DFT results

tetragonal Zn₂HfO₄ (P4₁22, tetragonal), ion: Cu, by: interstitial, directions: 1
functional: HSE06 (on a learned potential's structures, which DFT didn't relax again where its forces were small, with any size correction from that potential's own relaxations, and in HSE06's lattice)
lowest barrier to long-range interstitial Cu migration with the HSE06 hybrid functional: 0.218 eV